{"formula": "tetragonal Al1 B1 P2", "sg": "P4̄m2", "xc": "DFT (PBE)", "remark": "doubtful", "static dielectric constant κ": 11}
{"formula": "(112̄0)-oriented rhombohedral Ag1 Cu1 Li4 Sb2 surface", "sg": "R3m", "case": "thickness t = 9.2 Å", "xc": "r²SCAN+D4", "specific surface energy [J m⁻²]": 0.6}